Crystal	Symmetry	System	Theory	Remark	Result
BaSr2Zn	P4mm, tetragonal	-	DFT (r2SCAN)	-	lattice constant a 4.101 Å; lattice constant c 10.54 Å; ρ_calc 3.539 g/cm³; mean NN distance 3.601 Å
LiYI4	C2/m, monoclinic	-	PET-MAD-S 1.6+D3(BJ) (machine-learned potential)	-	lowest zone-centre optic mode frequency (negative when imaginary) 48.03 cm-1
SrClBr	R-3m, rhombohedral	-	DFT (r2SCAN)	-	calculated VBM–CBM gap 5.3 eV
WSi2C3	Imm2, orthorhombic	under uniaxial strain of +1.5% in the [001] direction, other dimensions fixed	DFT (r2SCAN)	-	calculated VBM–CBM gap 0.0 eV
Ba2HfFeO6	Fm-3m, cubic	-	DFT (PBEsol)	doubtful	ΔEf -2.7 eV atom⁻¹
Hg2MnZnS2Se2	P1, triclinic	biaxially strained by +3% in the (001) plane	M06-SX	-	largest local magnetic moment (spin contribution) 4.538 μ_B
BaSrGeSe4	Pm, monoclinic	-	DFT (r2SCAN)	-	cell volume per atom 30 Å3/atom
TiNH	F-43m, cubic	+4.5% [001]/[110] shear strain	hybrid DFT (HSE06)	-	mean NN distance 1.933 Å; min. Ti–1NN distance 1.924 Å; distance from titanium to the furthest atom in its first coordination sphere 2.171 Å
IrB2	P63/mmc, hexagonal	-	DFT (r2SCAN)	-	near-Fermi-level density of states (DOS, window half-width ≈ 0.2 eV) 0.356 states/eV per atom; direction-averaged Drude plasma frequency 6.061 eV; basal-plane Drude plasma energy ħω_p 5.129 eV; ħω_p,c 7.589 eV; product of resistivity and electron mean free path, averaged over directions 8.669 10⁻¹⁶ Ω m²; resistivity–mean free path product in the basal plane 12.17 10⁻¹⁶ Ω m²
ZnPbGeO4	Pmc21	-	hybrid DFT (HSE06)	-	ΔEf -0.9 eV atom⁻¹
ordered RbCuS0.5Se0.5	Amm2, orthorhombic	-	hybrid DFT (HSE06)	-	calculated direct band gap 2.720 eV
Cd6MgS7	R3m	-	DFT (PBEsol)	-	ρ_calc 4.489 g/cm³; mean NN distance 2.505 Å; lattice constant a 4.103 Å; lattice constant c 70.25 Å; mean Mg-site bond distance (CN = 4) 2.468 Å
InN	P-6m2, hexagonal	-	DFT (PBEsol)	-	near-Fermi-level density of states (DOS, window half-width ≈ 0.2 eV) 0.190 states/eV per atom; Fermi-surface average of vF 3.905 10⁵ m/s
Mg4CdZnO6	Pm, monoclinic	-	DFT (PBEsol)	-	electron effective mass 0.36 mₑ
ordered Sn0.125Si0.875	I-42m, tetragonal	at a pressure of 4 GPa	DFT (r2SCAN)	without LO-TO splitting	highest Γ-point phonon frequency 532 cm-1
ordered AgIn0.5Al0.5SSe	C2, monoclinic	-	hybrid DFT (HSE06)	-	calculated VBM–CBM gap 2.0 eV
CaPN	P21/m, monoclinic	-	DFT (PBEsol)	-	G_VRH 43.51 GPa; Hill Young's modulus EH 109.8 GPa; νH 0.262; longitudinal sound velocity vl (polycrystalline) 6.825 km/s; transverse sound velocity vt of the polycrystalline aggregate 3.877 km/s; θD from elastic constants 506.5 K
Al4P2AsSb	P3m1	-	SCAN	-	calculated VBM–CBM gap 0.7 eV
ScZrRuPt	F-43m	-	DFT (PBEsol)	-	lowest zone-centre optic mode frequency (negative when imaginary) 111.4 cm-1
Cu3Sc3SiSe8	P-4, tetragonal	-	DFT (PBEsol)	-	lowest zone-centre optic mode frequency (negative when imaginary) 26.88 cm-1
Ta2W2Ag	I4/mmm, tetragonal	-	DFT (r2SCAN)	-	cell volume per atom 17 Å3/atom
MnCu2Ga	Fm-3m, cubic	-	hybrid DFT (HSE06)	-	lowest zone-centre optic mode frequency (negative when imaginary) 133.8 cm-1
ordered LiIn0.5Al0.5SeS	C2, monoclinic	-	vdW-DF2	-	ΔEf -1.3 eV atom⁻¹
InGa2Al3N6	P3m1, trigonal	-	DFT-LDA	-	calculated VBM–CBM gap 1.4 eV
NaAlSTe	I212121	-	DFT (r2SCAN)	-	cell volume per atom 27 Å3/atom
Mg2Y3Li	P4/mmm	-	hybrid DFT (HSE06)	-	cell volume per atom 27 Å3/atom
InBr3	C2/m	-	LDA (VWN)	-	calculated VBM–CBM gap 2.4 eV
Ba2MgRh	R3m	-	MACE-MPA-0 (machine-learned potential)	-	lowest zone-centre optic mode frequency (negative when imaginary) 50.54 cm-1
In3AlNAs3	Pmm2, orthorhombic	at a pressure of 2 GPa	DFT (r2SCAN)	-	cell volume per atom 22 Å3/atom
ordered In0.25Ga0.75P0.25Sb0.25As0.5	Pmm2, orthorhombic	-	hybrid DFT (HSE06)	-	ρ_calc 5.201 g/cm³; mean NN distance 2.457 Å; lattice constant a 4.137 Å; unit cell dimension b 8.258 Å; lattice constant c 5.856 Å; average distance d_avg from As to the 4 nearest atoms 2.520 Å
La3NOS2	C2/m, monoclinic	+1.5% [100]/[010] shear strain	DFT (r2SCAN)	-	lowest zone-centre optic mode frequency (negative when imaginary) 62.58 cm-1; mean electronic dielectric constant ε∞ 5.587; orientationally averaged refractive index in the long-wavelength limit 2.364
ZrNbV4	F-43m	-	DFT (PBEsol)	doubtful	room-temperature resistivity 96 uOhm cm